formula; symmetry; functional; calculated energy gap [eV]
HfSc₂MgO₆; R3̄; r²SCAN0; 7.62
InAg₇; Fmmm; hybrid DFT (HSE06); 0.00